According to r2SCAN, Pb2ScNbO6 in R-3 (remark: without LO-TO splitting) has a top optical phonon of 796 cm⁻¹.
At the rVV10 level, Al2S3 in C2/m (-2% biaxial strain in the (001) plane) (remark: without LO-TO splitting) shows a top optical phonon of 537 cm⁻¹.
According to r2SCAN, Sr2AgP in R-3m (remark: without LO-TO splitting) has a top optical phonon of 215 cm⁻¹.
At the PET-OMat-S (machine-learned potential) level, NiCo2Ga3 in P4/mmm (remark: without LO-TO splitting) shows a top optical phonon of 234 cm⁻¹.